Zr-O bond breaking by HF(aq) in ZrO<sub>2</sub> modeled as a Zr(OH)<sub>3</sub>-OZr(OH)<sub>3</sub> cluster, 6 additional explicit water molecules, 1 M etchant, pathway in which the metal first binds the incoming group / ωB97M-V/SMD//B3LYP-D4 (remark: this method missed its lab check; the vibrations don't confirm a saddle; includes the metal's uptake of water; the metal may hold too few waters; forms with a further bridge, which can be much lower, were left out) / electronic energy of the fourth transition structure (breaking of the Zr–O bond) measured from the reactants at infinite separation -178.8 kJ/mol
reaction of the F⁻ anion with the silicon nitride model compound SiF<sub>3</sub>-N(SiH<sub>3</sub>)<sub>2</sub> to break the Si–N bond under aqueous conditions, 6 additional explicit H₂O, etchant at 1 mol L⁻¹, associative reaction path / ωB97M-V/SMD//B3LYP-D4 (remark: this method missed its lab check) / electronic energy of the fourth transition structure (breaking of the Si–N bond) measured from the reactants at infinite separation -102.6 kJ/mol / E<sub>elec</sub>(PC) rel. to isolated reactants -124.2 kJ/mol